- substitutional Ge on Cu sites at the (112)[1-10] symmetric tilt grain boundary of θ-phase CuAl2, one solute atom per 0.83 nm²: PBEsol (remark: not checked against measurements) segregation energy from a substitutional site in bulk CuAl2 (negative if bound) (most stable site) -0.02 eV